Calculated properties

thermal ALD of CoSi2 on Co/Si-terminated CoSi2(110) from Co(tmeda)Cl2, then Si2Cl6, then H2, doses: 10 Pa for 2 s then 100 Pa for 10 s then 100 Pa for 10 s, with 5 s purges, tmeda: tetramethylethylenediamine; a mean-field microkinetic model on optB88-vdW//rev-vdW-DF2 (worse than guessing on published processes) (remark: this model missed its lab check; growth from the precursor alone may be false; the model has no sink for the precursor's carbon, so any that stays limits growth; self-limited growth, off the film's composition); net Co atom uptake per ALD cycle at 200 °C 0.52 atoms/nm²; net Si atom uptake per ALD cycle at 200 °C 0.29 atoms/nm²
thermal ALD of CoSi on Co/Si-terminated CoSi(100) from CoCp2, then SiCl4, then H2, doses: 10 Pa for 2 s then 100 Pa for 10 s then 100 Pa for 10 s, with 5 s purges; a mean-field microkinetic model on optB88-vdW//rev-vdW-DF2 (worse than guessing on published processes) (remark: this model missed its lab check; growth from the precursor alone may be false; the model has no sink for the precursor's carbon, so any that stays limits growth; no growth of CoSi, with solid C favoured; that may be false, as this functional puts deposition too far uphill); net Co atom uptake per ALD cycle at 100 °C 0.00 atoms/nm²; net Si atom uptake per ALD cycle at 100 °C 0.00 atoms/nm²
CoH(PF<sub>3</sub>)<sub>4</sub> + O<sub>2</sub> + CH<sub>3</sub>OH thermal ALD of Co on an Co(0001) substrate, reactants dosed in the order listed, doses: 10 Pa for 2 s then 100 Pa for 10 s then 100 Pa for 10 s, with 5 s purges; a mean-field microkinetic model on r²SCAN+rVV10//rev-vdW-DF2 (worse than guessing on published processes) (remark: this model missed its lab check; no growth of Co, with solid Co3O4 favoured; that may be false, as this functional puts deposition too far uphill; a gap in growth may be false, as a full layer can jam in the model); net Co atom uptake per ALD cycle at 300 °C 0.088 atoms/nm²